Computed values

LiInO₂ (lithium indium oxide) (R3̄m, no. 166), (112̄0) facet, 9.5 Å film
functional: PBE
remark: doubtful: it includes the strain energy of another functional's geometry
surface formation energy: 1.25 J/m²